1. D8₈ Mn5Si3: r2SCAN total magnetic moment per atom 1.75 μ_B/atom
2. Mn4OSe3 (I-42m): BEEF-vdW total magnetic moment per atom 0.00 μ_B/atom
3. phenacite (beryllium orthosilicate): r2SCAN0 total magnetic moment per atom 0.00 μ_B/atom
4. CaYON (P2_1/c): PBE total magnetic moment per atom 0.00 μ_B/atom
5. LiCaMn6O8 (Fm-3m): r2SCAN total magnetic moment per atom 0.60 μ_B/atom
6. CrVMoO7 (R3): r2SCAN+U total magnetic moment per atom 0.00 μ_B/atom
7. Be4SiN4 (P3m1): r2SCAN total magnetic moment per atom 0.00 μ_B/atom
8. YNiPtSnSi (P4/nmm): r2SCAN total magnetic moment per atom 0.00 μ_B/atom
9. BaAl4S7 (Cm): r2SCANh total magnetic moment per atom 0.00 μ_B/atom
10. LiFe(CO3)2 (R-3): r2SCAN total magnetic moment per atom 0.00 μ_B/atom
11. BeCO3 (beryllium carbonate) (R3): r2SCAN0 total magnetic moment per atom 0.00 μ_B/atom
12. Na2O2 (disodium peroxide) (Cmce): PBE total magnetic moment per atom 0.00 μ_B/atom
13. Ta4NiP (I422): r2SCAN total magnetic moment per atom 0.00 μ_B/atom
14. Hf3Nb2Ga3Si (P63/mcm): r2SCAN total magnetic moment per atom 0.00 μ_B/atom
15. CaMgRhH5 (P4/nmm): r2SCAN total magnetic moment per atom 0.00 μ_B/atom
16. Li2TiO3 (lithium metatitanate) (Immm): r2SCAN total magnetic moment per atom 0.00 μ_B/atom